Task: estimate the r2SCAN result for ZrRh2Pd (space group P4/mmm).
Answer: DOS near EF (about ±0.2 eV) 0.931 states/eV per atom, ⟨vF⟩ 3.799 10⁵ m/s, direction-averaged Drude plasma frequency 5.433 eV, basal-plane Drude plasma energy ħω_p 5.501 eV, free-carrier plasma energy in the c direction 5.294 eV and ρ × λ (directional average) 7.980 10⁻¹⁶ Ω m²

Q: What does PBEsol give for rhombohedral MoO6Ta3 (space group R3)?
A: The DOS near EF (about ±0.2 eV) is 0.553 states/eV per atom.

Q: What does PBEsol give for monoclinic MnP4Ru (space group P2/m) (constrained to the MnRuAs4 lattice)?
A: The DOS near EF (about ±0.2 eV) is 0.326 states/eV per atom, the spin polarization near EF is -91.90 % and the maximum spin magnetic moment on a single atom is 1.192 Bohr magnetons.

Q: What does TPSS give for cubic Ir3W (space group Pm-3m)?
A: The DOS near EF (about ±0.2 eV) is 0.706 states/eV per atom and the ⟨vF⟩ is 4.605 10⁵ m/s.

Task: estimate the HSE06 result for cubic AuNi (space group Pm-3m).
Answer: DOS near EF (about ±0.2 eV) 0.691 states/eV per atom and ⟨vF⟩ 4.247 10⁵ m/s

Task: estimate the TM result for tetragonal AuPtSi2Sr (space group I-4m2).
Answer: DOS near EF (about ±0.2 eV) 0.467 states/eV per atom

Task: estimate the HSE12 result for orthorhombic NiRhVW (space group Pmmm) (constrained to the VWRhPt lattice).
Answer: DOS near EF (about ±0.2 eV) 0.433 states/eV per atom, spin polarization near EF -9.62 % and maximum spin magnetic moment on a single atom 1.739 Bohr magnetons

Task: estimate the PBEsol result for BaZn4Si3 (space group P4/mmm).
Answer: DOS near EF (about ±0.2 eV) 0.227 states/eV per atom, isotropic shear modulus μ (Hill approximation) 45.11 GPa, modulus of elasticity (Hill average) 112.8 GPa, stiffness matrix element C11 123.9 GPa, stiffness matrix element C12 47.83 GPa and stiffness matrix element C13 49.61 GPa

Task: estimate the PBEsol result for NiSn (space group P213).
Answer: DOS near EF (about ±0.2 eV) 0.434 states/eV per atom

Q: What does AM05 give for orthorhombic Al5Ru3 (space group Amm2) (constrained to the Ag3Al5 lattice)?
A: The DOS near EF (about ±0.2 eV) is 0.767 states/eV per atom.

Task: estimate the PBEsol result for hexagonal AuTiZn4 (space group P6/mmm) (constrained to the ZrAuZn4 lattice).
Answer: DOS near EF (about ±0.2 eV) 0.528 states/eV per atom, direction-averaged Drude plasma frequency 4.693 eV, basal-plane Drude plasma energy ħω_p 4.191 eV, free-carrier plasma energy in the c direction 5.563 eV, ρ × λ (directional average) 11.77 10⁻¹⁶ Ω m² and product of resistivity and electron mean free path in the ab plane 13.79 10⁻¹⁶ Ω m²

Q: What does HSE06+D3(BJ) give for PdSnTe4 (space group C2/m) (on the lattice of PdSnSe4)?
A: The DOS near EF (about ±0.2 eV) is 0.390 states/eV per atom.

Task: estimate the mTASK result for monoclinic Cd2Zn (space group C2/m).
Answer: DOS near EF (about ±0.2 eV) 0.260 states/eV per atom

Task: estimate the PBEsol result for tetragonal PdRuTi4 (space group P4/mmm) ((001) biaxial strain, ε = -1%) (remark: doubtful: the average over energy may be far from the value at the Fermi level itself, and can even change the other way).
Answer: DOS near EF (about ±0.2 eV) 0.680 states/eV per atom

Q: What does optB86b-vdW+SOC give for orthorhombic GeMn2Se4 (space group Cmmm) (remark: not the ground state)?
A: The DOS near EF (about ±0.2 eV) is 0.395 states/eV per atom, the maximum spin magnetic moment on a single atom is 3.967 Bohr magnetons and the largest orbital moment magnitude on any atom is 0.026 Bohr magnetons.

Task: estimate the r2SCAN result for tetragonal AlSnZr4 (space group I422).
Answer: DOS near EF (about ±0.2 eV) 0.726 states/eV per atom, direction-averaged Drude plasma frequency 3.062 eV, basal-plane Drude plasma energy ħω_p 3.010 eV, free-carrier plasma energy in the c direction 3.164 eV, ρ × λ (directional average) 17.69 10⁻¹⁶ Ω m² and product of resistivity and electron mean free path in the ab plane 17.74 10⁻¹⁶ Ω m²

Task: estimate the WC result for tetragonal Au3Hf2Pd (space group P4mm).
Answer: DOS near EF (about ±0.2 eV) 0.297 states/eV per atom

Q: What does r2SCAN give for orthorhombic RuTi3 (space group Cmcm)?
A: The DOS near EF (about ±0.2 eV) is 0.893 states/eV per atom.

Task: estimate the rev-vdW-DF2 result for NbRu5 (space group P-62m).
Answer: DOS near EF (about ±0.2 eV) 1.001 states/eV per atom

Task: estimate the r2SCAN result for rhombohedral AsBiLu2 (space group R-3m) (constrained to the La2AsBi lattice).
Answer: DOS near EF (about ±0.2 eV) 0.087 states/eV per atom

Q: What does PBEsol give for tetragonal Co2NiTa (space group P4/mmm)?
A: The DOS near EF (about ±0.2 eV) is 0.632 states/eV per atom, the ⟨vF⟩ is 2.390 10⁵ m/s, the spin polarization near EF is -51.57 %, the isotropic shear modulus μ (Hill approximation) is 140.0 GPa, the modulus of elasticity (Hill average) is 356.3 GPa and the stiffness matrix element C11 is 403.9 GPa.

Q: What does r²SCAN+SOC give for tetragonal germanium ditelluride (space group I4/mmm) (constrained to the SnTe2 lattice)?
A: The DOS near EF (about ±0.2 eV) is 0.450 states/eV per atom.

Q: What does HSE06 give for hexagonal IrLaSb (space group P63/mmc)?
A: The DOS near EF (about ±0.2 eV) is 0.884 states/eV per atom.

Task: estimate the HSE06+D3(BJ) result for rhombohedral lanthanum(II) bromide (space group R3m) ((0001) biaxial strain, ε = -1.2%) (remark: doubtful: the average over energy may be far from the value at the Fermi level itself, and can even change the other way).
Answer: DOS near EF (about ±0.2 eV) 1.181 states/eV per atom